formula, symmetry, case, method, remark, E_form [eV per atom], experiment
Hf6Co4Cu5Au, "Amm2, no. 38", -, HSE06 hybrid DFT, doubtful: it includes the strain energy of another functional's geometry, -0.12, -
KZnP, "P-6m2, no. 187", -, r²SCAN+rVV10, -, -0.57, -
Mn4Ru4Rh4Si3Ge, "P-43m, no. 215", -, PET-OMat-S (machine-learned potential), -, -0.47, -
Ta5Te4, "I4/m, no. 87", -, r2SCAN meta-GGA, doubtful: it relaxed to a cell whose proportions differ from the given one's by over 8%, -0.21, -
LaNiAu2, Cmcm, -, r²SCAN-L, doubtful: it includes the strain energy of another functional's geometry, -0.60, -
La8Sb2Te4SeS, C2/m, -, PET-MAD-S 1.6 (machine-learned potential), -, -1.90, -
MnFePdNi, "P3m1, no. 156", -, MACE-MPA-0 (machine-learned potential), -, 0.07, -
Sr8Te5Se, "C2/m, no. 12", -, HSE06 hybrid DFT, doubtful: it includes the strain energy of another functional's geometry, -1.66, -
Pt8ZnIn5Ga2, "Amm2, no. 38", -, DFT (PBEsol), -, -0.41, -
Mg2ZnHgSi4As8, "Pm, no. 6", -, DFT-LDA, doubtful: it includes the strain energy of another functional's geometry, -0.10, -
K2Al2SeS3, "P1, no. 1", -, DFT-LDA, doubtful: it includes the strain energy of another functional's geometry, -1.30, -
BaMg2AgZn, "I4mm, no. 107", -, r2SCAN meta-GGA, -, -0.18, -
Ba8As4SeS, "F-43m, no. 216", -, PBEsol+D3(BJ), -, -1.33, -
InGaAl4Sb6, "Cm, no. 8", -, DFT-LDA, doubtful: it includes the strain energy of another functional's geometry, -0.13, -
As2S2Se, "P2_1/c, no. 14", "two-dimensional crystal, 1 layer", DFT-LDA, doubtful: it includes the strain energy of another functional's geometry, -0.04, -
YTaN2, "Pnma, no. 62", -, r²SCAN+SOC, doubtful: it includes the strain energy of another functional's geometry, -1.64, -
Ag7Cu3, "P4/mmm, no. 123", -, HSE06 hybrid DFT, doubtful: it includes the strain energy of another functional's geometry, 0.03, -
PtPd3, "I4/mmm, no. 139", -, PET-OMAD-S (machine-learned potential), -, -0.03, -
Pd4Ge4Se3S, P1, -, DFT (PBEsol), -, -0.47, -
Rb2NaLiCu2As2, "Pm, no. 6", -, DFT-LDA, -, -0.33, -
In4AlBP4As2, P1, -, HSE06 hybrid DFT, -, -0.27, -
SnGe3, "R3m, no. 160", -, DFT (PBEsol), -, 0.04, -
NaSrLaF6, "P3, no. 143", -, r2SCAN meta-GGA, -, -4.09, -
CaH2PbO2Br2, "Cm, no. 8", -, MACE-MPA-0 (machine-learned potential), -, -1.68, -
Cs2AlH5, P4/mmm, -, HSE06 hybrid DFT, -, -0.26, -
Ba2Zn2SeS3, "Pm, no. 6", -, DFT (PBEsol), -, -1.35, -
Cu4InSb, "F-43m, no. 216", -, DFT-LDA, doubtful: it includes the strain energy of another functional's geometry, 0.09, -
Cd2HgO3, "R-3m, no. 166", -, OFR2, doubtful: it includes the strain energy of another functional's geometry, -0.89, -
Si2N2O, "Cmc2_1, no. 36", -, HSE06 hybrid DFT, -, -1.80, "formation enthalpy -887.5 kJ/mol, or -1.84 eV/atom (sinoite, 298.15 K)"
MgYRh, "P-62m, no. 189", -, r²SCAN+SOC, doubtful: it includes the strain energy of another functional's geometry, -0.66, -
CaCu2Al, "P6_3/mmc, no. 194", -, r2SCAN meta-GGA, -, -0.28, -
Nb3Ni5Sb5, "C2, no. 5", -, HSE06 hybrid DFT, doubtful: it includes the strain energy of another functional's geometry, -0.42, -